First-principles data

monoclinic AlNbO<sub>4</sub>, biaxially strained by -1.5% in the (001) plane
functional: PBE
remark: without LO-TO splitting
highest zone-center phonon: 906 cm⁻¹

CrMoS<sub>4</sub> [P-6m2], +2.4% equibiaxial strain in (0001), other strain components zero
functional: PBE+D3(BJ)
remark: without LO-TO splitting
highest zone-center phonon: 484 cm⁻¹

Al<sub>3</sub>Co [P4/mmm], biaxially strained by +0.8% in the (001) plane
functional: MEAM (force field)
remark: without LO-TO splitting
highest zone-center phonon: 339 cm⁻¹

WNbS2Se2 [P3m1]
functional: GFN1-xTB (tight binding)
remark: without LO-TO splitting
highest zone-center phonon: 409 cm⁻¹

InP<sub>2</sub>PbRb [P-4m2]
functional: PET-MAD-S 1.6 (machine-learned potential)
remark: without LO-TO splitting
highest zone-center phonon: 224 cm⁻¹

TaNbCo4 [F-43m]
functional: PET-OMat-S (machine-learned potential)
remark: without LO-TO splitting
highest zone-center phonon: 356 cm⁻¹

GeBiSbTe4 [I-4m2, No. 119]
functional: PET-OMAD-S (machine-learned potential)
remark: without LO-TO splitting
highest zone-center phonon: 121 cm⁻¹

Pt<sub>2</sub>Sn<sub>2</sub>Y [I4/mmm]
functional: PET-OMat-S (machine-learned potential)
remark: without LO-TO splitting
highest zone-center phonon: 213 cm⁻¹

SnZn<sub>5</sub> [R32]
functional: PET-OMAD-S (machine-learned potential)
remark: without LO-TO splitting
highest zone-center phonon: 191 cm⁻¹

La<sub>2</sub>O<sub>6</sub>ScTi [P4/mmm]
functional: SevenNet-0 (machine-learned potential)
remark: without LO-TO splitting
highest zone-center phonon: 658 cm⁻¹

AlIrRuTi [P4mm], +1.5% uniaxial deformation along [001]
functional: PET-MAD-S 1.6 (machine-learned potential)
remark: without LO-TO splitting
highest zone-center phonon: 410 cm⁻¹

WMoS4 [P-6m2], at 0.5 GPa
functional: GFN1-xTB (tight binding)
remark: without LO-TO splitting
highest zone-center phonon: 447 cm⁻¹